According to r2SCAN, a neutral missing W atom (site 1 of 3) in monoclinic W3MoC2 in P2/m (36-atom supercell, referenced to the pure elements) has an E_form of 2.04 eV. At the r2SCAN level, Cd substituting for Sb in a sheet of Cu2Sb2S5 (1 in 8) (remark: doubtful: the cells may differ in a second way, such as a distortion that only some of them made, so their differences needn't come from the stated change) shows a unit-cell parameter a of 3.739 Å, a unit cell dimension b of 6.269 Å, a distance between the outermost atomic planes of 6.061 Å and a per-atom area change ΔA/A_0 of -0.040 %. According to HSE06, the (001) surface of ullmannite-type IrSbSe in P213 (9.3 Å film) has an EA of 4.52 eV. According to PBEsol, orthorhombic Cs2LiSb in Cmcm (remark: doubtful) has a directionally averaged hole effective mass (harmonic mean) of 1.929 m0. At the r2SCAN level, a rhombohedral SnGe3(10-10) slab in R-3 (d_slab = 9.0 Å) shows a theoretical band-gap energy of 0.00 eV. According to r2SCAN, a tetragonal SrRu2Ge2(1 0 0) slab in I4/mmm (d_slab = 4.3 Å) has an average nearest-neighbour interatomic distance of 2.558 Å, a z_max − z_min of the slab's atomic positions of 2.647 Å and a minimum distance between any two atoms of 2.439 Å. At the TM level, monoclinic Zr6V5BiC2 in Cm (dopants close together) (remark: doubtful: the cells may differ in a second way, such as a distortion that only some of them made, so their differences needn't come from the stated change) shows a density of states N(E) averaged over approximately E_F ± 0.4 eV of 1.044 states/eV per atom. According to PET-OMat-S (machine-learned potential), Y substituting for La in BaLa2ZnS5 in I4/mcm (1 in 8) has a substitutional energy of 0.54 eV. According to HSE06, Hf-site Zr in tetragonal HfTiAl2 in P4/mmm (site fraction 1/8) has a substitutional energy of -0.20 eV. According to r2SCAN, a neutral missing Mg atom in rhombohedral Mg2Au4AgAl in R-3m (simulation box of 32 atoms) has a density of states N(E) averaged over approximately E_F ± 0.4 eV of 0.244 states/eV per atom. According to r2SCAN+rVV10, triclinic SnSb2TeSe3 in P1 has a calculated density of 6.013 g/cc, an average nearest-neighbour interatomic distance of 2.883 Å, a unit-cell parameter a of 7.184 Å, a unit cell dimension b of 7.188 Å, a lattice constant c of 13.69 Å and an average bond length from Te to its 3 closest atoms of 2.986 Å. At the mBEEF level, neutral N in an interstitial position in tetragonal Hf2TaNbC4 in I4/mmm (32-atom supercell, referenced to the pure elements) (remark: doubtful: it includes the strain energy of another functional's geometry) shows an E_form of 3.39 eV.